First-principles data

r²SCAN gives interstitial Na diffusion in 3C-silicon carbide (singly positive) a migration barrier (in all three dimensions) of 1.96 eV.

HSE gives interstitial N diffusion in corundum alumina (triply negative) a migration barrier (in all three dimensions) of 2.43 eV.